DFT-PBEsol run on BaCu3O4 (Cmmm, #65), uniaxial strain ∥ [100]: -1.5% finished: density of states within about 0.2 eV of the Fermi energy = 0.336 states/eV per atom, spin polarization P close to the Fermi level = 2.65 %, axial stress under uniaxial loading (tensile positive) = -3.033 GPa
AM05 run on Hg4AgCuAl2 (R-3m, #166) finished: density of states within about 0.2 eV of the Fermi energy = 0.290 states/eV per atom
v2-sregTM run on La2NiCu (Amm2, #38), shear strain of +6.75% between the [100] and [001] directions finished: density of states within about 0.2 eV of the Fermi energy = 0.945 states/eV per atom, average electron speed at the Fermi level = 2.933 10⁵ m/s
AM05 run on Mg4In3Cd (P4/mmm, #123) finished: density of states within about 0.2 eV of the Fermi energy = 0.353 states/eV per atom
DFT (LDA) run on CeMnNiGe2 (I-4m2, #119) (remark: doubtful: the average over energy may be far from the value at the Fermi level itself, and can even change the other way) finished: density of states within about 0.2 eV of the Fermi energy = 1.894 states/eV per atom, spin polarization P close to the Fermi level = 19.27 %
LAK run on NbVRu4Zn2 (P4/mmm) finished: density of states within about 0.2 eV of the Fermi energy = 0.534 states/eV per atom
DFT (LDA) run on TiNiGe (P-62m), +1.6% biaxial strain in the (10-10) plane, other dimensions held finished: density of states within about 0.2 eV of the Fermi energy = 0.728 states/eV per atom
LAK run on NiCo2Ge2 (P4/mbm, #127) finished: density of states within about 0.2 eV of the Fermi energy = 0.675 states/eV per atom
AM05 run on Ca2Ir4ZnSi3 (P-4m2, #115) finished: density of states within about 0.2 eV of the Fermi energy = 0.315 states/eV per atom
LAK run on ScRuZn5 (P4/mmm, #123) finished: density of states within about 0.2 eV of the Fermi energy = 0.550 states/eV per atom
r2SCAN-L run on HfZrLiCuSn4 (Pmm2, #25) finished: density of states within about 0.2 eV of the Fermi energy = 0.479 states/eV per atom
r2SCAN+SOC run on CoPt7 (I4/mmm) finished: density of states within about 0.2 eV of the Fermi energy = 1.011 states/eV per atom, largest atomic spin magnetic moment = 2.258 μ_B, maximum absolute local orbital moment = 0.050 μ_B
BEEF-vdW run on Co3AgSn3 (Cm, #8) finished: density of states within about 0.2 eV of the Fermi energy = 0.966 states/eV per atom, spin polarization P close to the Fermi level = -28.98 %, largest atomic spin magnetic moment = 0.937 μ_B
WC run on Ru4Al5Ge (Cmmm) finished: density of states within about 0.2 eV of the Fermi energy = 0.219 states/eV per atom
DFT-PBEsol run on rocksalt InTe, uniaxial strain ∥ [110]: -2% finished: density of states within about 0.2 eV of the Fermi energy = 0.459 states/eV per atom, average electron speed at the Fermi level = 10.09 10⁵ m/s, ΔE vs. the undeformed cell = 1.852 meV atom⁻¹, axial stress under uniaxial loading (tensile positive) = -0.990 GPa
hybrid DFT (HSE06) run on Co2RuAl4 (R3m, #160) (remark: doubtful: the average over energy may be far from the value at the Fermi level itself, and can even change the other way) finished: density of states within about 0.2 eV of the Fermi energy = 0.260 states/eV per atom
rSCAN run on AlB2-type TiB2 (P6/mmm, #191), uniaxial strain ∥ [11-20]: +3.6% finished: density of states within about 0.2 eV of the Fermi energy = 0.130 states/eV per atom
DFT-PBEsol run on V3Nb5 (P4/mmm, #123), with the lattice vectors of V3Mo5 finished: density of states within about 0.2 eV of the Fermi energy = 1.449 states/eV per atom
hybrid DFT (HSE06) run on CoAg2Cu2 (I4/mmm, #139), +2% (001) biaxial strain finished: density of states within about 0.2 eV of the Fermi energy = 0.243 states/eV per atom, spin polarization P close to the Fermi level = -9.14 %, largest atomic spin magnetic moment = 1.901 μ_B
WC run on ScAgZnAl (F-43m) finished: density of states within about 0.2 eV of the Fermi energy = 0.311 states/eV per atom, average electron speed at the Fermi level = 7.776 10⁵ m/s
DFT-PBEsol run on Ba4Ni (Fdd2), +2% biaxial strain in the (001) plane finished: density of states within about 0.2 eV of the Fermi energy = 0.858 states/eV per atom, ΔE vs. the undeformed cell = 2.810 meV atom⁻¹, average in-plane stress (tensile positive) = 0.502 GPa
MN15-L run on Pd3TeSSe4 (P3m1, #156) finished: density of states within about 0.2 eV of the Fermi energy = 0.409 states/eV per atom
DFT (r2SCAN) run on BaNiGa2 (Cmcm, #63) finished: density of states within about 0.2 eV of the Fermi energy = 0.563 states/eV per atom
DFT (LDA) run on Cu7Cd (Fm-3m), at 5 GPa finished: density of states within about 0.2 eV of the Fermi energy = 0.300 states/eV per atom